Computed values

1. VMoN2 (P-6m2): DFT-PBE DOS within ~0.2 eV of EF 0.551 states/eV per atom
2. LiAgB2 (P-6m2), P = 6 GPa: DFT (r2SCAN) DOS within ~0.2 eV of EF 0.135 states/eV per atom